DFT results

A neutral vacancy on the Au sublattice (VAu) (site 2 of 7) in Au14InPd [Amm2] (32-atom simulation cell) was studied in HSE12s, where its density of states within about 0.4 eV of the Fermi level equals 0.218 states/eV per atom.

Within r2SCAN meta-GGA, N-site C (CN) (site 2 of 7) in HfN7Ti2Zr4 [R3m] (C doping level: 14.3%) is found to have a density of states within about 0.4 eV of the Fermi level of 0.338 states/eV per atom.

Within r2SCAN meta-GGA, an AlO3Pr(11-20) slab [R-3c] (5.3 Å thick) (remark: doubtful: it includes the strain energy of another functional's geometry) is found to have a surface energy of 1.22 J/m2.

Within AM05, a neutral Co-on-Cu antisite defect (CoCu) (next to 10 Co and 2 Cu) in Co5Cu2Ni [Pmm2] (32-atom cell, μi = μi(pure element)) (remark: doubtful: it includes the strain energy of another functional's geometry) is found to have a defect formation energy of -0.40 eV.

Within HSE06 hybrid DFT, O-site Se (SeO) in CaO4W [C2/c] (1 out of 16) is found to have a calculated widest gap near the Fermi level of 3.581 eV and a calculated gap between filled and empty levels of 3.581 eV.

Within TASK, a neutral vacancy on the F sublattice (VF) (5-fold site) in Cs2F5Zn [P4/mmm] (32-atom simulation cell) is found to have a density of states within about 0.4 eV of the Fermi level of 0.464 states/eV per atom.

AlCa6Ga2La3N3 [C2/m] was studied in PET-MAD-S 1.6 (machine-learned potential), where its highest zone-centre vibration of the computed cell equals 389.6 cm⁻¹ and its energy of mixing from Ca2LaAlN and Ca2LaGaN in the P4/mmm structure equals 0.489 meV/atom.

IrLa [P63/mmc] was studied in TM, where its density of states within about 0.2 eV of the Fermi level equals 0.383 states/eV per atom and its mean Fermi velocity equals 4.602 10⁵ m/s.

Ga2Ge2O7 [P21/c] was studied in r2SCAN meta-GGA, where its volume equals 11.9 Å³/atom.

The (10-10) surface of In2AlAs3 [P63mc] (7.3 Å film) was studied in HISS, where its electron affinity equals 3.68 eV.

A neutral vacancy on the C sublattice (VC) (site 2 of 5) in C5Mo2Si2Ti [P3m1] (40-atom simulation cell) was studied in r2SCAN meta-GGA, where its density of states within about 0.4 eV of the Fermi level equals 0.457 states/eV per atom.

Within RS-DDH, S-site As (AsS) (site 4 of 4) in triclinic S2SbTl (1 out of 16) is found to have a calculated widest gap near the Fermi level of 0.511 eV, a calculated gap between filled and empty levels of 0.198 eV, a net spin moment of the cell of 1 μB and a largest spin moment on one atom of 0.280 μB. Experiment gives undoped S2SbTl (P-1) a band gap of 1.54 eV (300 K, indirect, electroabsorption).

Within WC, a neutral Au-on-Zr antisite defect (AuZr) in Au2RuZr [P4/mmm] (32-atom simulation cell) (remark: doubtful) is found to have a density of states within about 0.4 eV of the Fermi level of 0.433 states/eV per atom.

Within r2SCAN+rVV10, the (11-20) surface of Be6NiZn [R-3m] (3.7 Å film) is found to have a density of states within about 0.2 eV of the Fermi level of 0.331 states/eV per atom.

La2N2O3Sc2 [Cm] was studied in MACE-MPA-0+D3(BJ) (machine-learned potential), where its energy of formation equals -2.63 eV/atom.

Within HISS, AlCoLiTa [F-43m] (remark: doubtful) is found to have a mean electron mass of 3.10 m_e.

Within DFT (PBEsol), a (11-20) film of TiVC2 (about 7 Å thick (on the ordered crystal's own axes)) is found to have a density of states within about 0.2 eV of the Fermi level of 0.552 states/eV per atom, a spin polarisation near the Fermi level of 40.30 % and a largest spin moment on one atom of 0.653 μB.

Br-site Cl (ClBr) in BrIS2Sc2 [Pmm2] (1 out of 4) was studied in B1WC, where its calculated widest gap near the Fermi level equals 2.677 eV and its calculated gap between filled and empty levels equals 2.677 eV.

Within r2SCAN meta-GGA, a Ge2LaNi2Zr(11-20) slab [P-3m1] (8.3 Å thick) is found to have a density of states within about 0.2 eV of the Fermi level of 0.670 states/eV per atom.

Within HSE03, As2In6N3P [Cm] (remark: doubtful) is found to have a calculated gap between filled and empty levels of 0.127 eV.

a BNi(110) slab [I41/amd] (5.2 Å thick) was studied in DFT-LDA, where its density of states within about 0.2 eV of the Fermi level equals 0.455 states/eV per atom.

Zr-site W (WZr) in OY3Zr [R-3m] (1 out of 7) was studied in r2SCAN+D3(BJ)-ATM (remark: doubtful: it includes the strain energy of another functional's geometry), where its substitution energy equals 1.31 eV.

Within GAM, Cu3Ge [Pm-3m] is found to have a density of states within about 0.2 eV of the Fermi level of 0.300 states/eV per atom and a mean Fermi velocity of 10.27 10⁵ m/s.

Within DFT (PBEsol), Sc-site Hf (HfSc) (6-fold site) in IrSc2 [Fd-3m] (1 out of 16) is found to have a density of states within about 0.4 eV of the Fermi level of 0.788 states/eV per atom.

Within DFT (PBEsol), a Ca2H6Ru(111) slab [Fm-3m] (12.3 Å thick) is found to have an ionization energy of 4.02 eV.

Within SevenNet-l3i5 (machine-learned potential), Ge2NbSi2W [C2/m] is found to have a lowest optical phonon at the zone centre (negative if imaginary) of 123.5 cm⁻¹.

Ga substituting for Si in FeSi [Pm-3m] (1 in 16) was studied in r2SCAN+rVV10, where its density of states within about 0.4 eV of the Fermi level equals 0.151 states/eV per atom.

LaLuO12W3 [Cc] was studied in HSE06 hybrid DFT, where its onset of strong absorption (10 per μm) equals 5.472 eV, its reflectance at 589 nm equals 12.03 %, its refractive index at 589 nm equals 2.062, its extinction coefficient at 589 nm equals 0.000, its refractive index at 193 nm equals 2.743 and its extinction coefficient at 193 nm equals 0.940.

Within GAM, InGaAsSb [P3m1] is found to have a volume of 31.3 Å³/atom.

The (110) surface of ZrV4Ru5 [P4/mmm] (8.4 Å film) was studied in GAM (remark: doubtful: it includes the strain energy of another functional's geometry), where its surface energy equals 2.73 J/m2.

A 2D form of S10Sn2Ti2Zr was studied in HSE06 hybrid DFT, where its calculated widest gap near the Fermi level equals 1.437 eV and its calculated gap between filled and empty levels equals 1.437 eV.

Within r2SCAN+rVV10, a neutral vacancy on the Ni sublattice (VNi) (next to 2 Mo and 10 Ni) in MoNi8 [I4/mmm] (27-atom simulation cell) is found to have a density of states within about 0.4 eV of the Fermi level of 1.178 states/eV per atom.